First-principles data

PBEsol gives perovskite KMgF3 (space group Pm-3m) a calculated energy band gap of 7.13 eV.

PET-OMat-S+D3(BJ) (machine-learned potential) predicts that Al5B2P7 (space group Imm2, No. 44) (+3% biaxial strain in the (001) plane) has a cell volume per atom of 18.0 Å^3/atom.

PBE predicts that Ba2SbVO6 (space group P4/mmm, No. 123) has a ΔHf of -2.28 eV/atom.

CHGNet 0.3.0 (machine-learned potential) predicts that SnSi3 (space group R3m, No. 160) (-1.5% uniaxial strain along [0001]) has a wavenumber of the lowest-lying optical phonon at the Brillouin zone centre (negative if imaginary) of 70.98 cm⁻¹.